DFT results

AM05 predicts that Nb4TaN5 (space group R-3m, no. 166) has a density of states N(E) averaged over approximately E_F ± 0.2 eV of 0.451 states/eV per atom. revTPSS predicts that Laves phase RbBi2 (ε_biax = -1% in the (001) plane) (remark: doubtful: the k-mesh, or the interpolation on it, may be too coarse) has a density of states N(E) averaged over approximately E_F ± 0.2 eV of 0.645 states/eV per atom. PBEsol gives GaInN2 (space group P3m1, no. 156) (remark: without LO-TO splitting) a top zone-centre optical mode of 645 cm^-1. PBEsol gives TaVO5 (space group P2/m) (at 5 GPa) a largest V–ligand distance in the first coordination shell of 2.129 angstrom and a ΔV/V of -4.678 %.